Calculated properties

compound & case & theory & remark & result \\
\hline
gaseous pyrazine⁻ & doublet, anion of: pyrazine & ωB97X-D3(BJ) & more diffuse functions might bind the anion more; the ion is at best metastable & q_Hirshfeld per CH group -0.08 e; charge on each nitrogen atom by Hirshfeld partitioning -0.34 e; ρ_spin per CH group (Hirshfeld) 0.09; Hirshfeld spin population on each N atom 0.32 \\
gaseous C2H2 & name: acetylene & ωB97X-D3(BJ) & - & q_Hirshfeld per CH group 0.00 e \\
gaseous C6H6 & name: benzene & ωB97X-D3(BJ) & - & q_Hirshfeld per CH group 0.00 e \\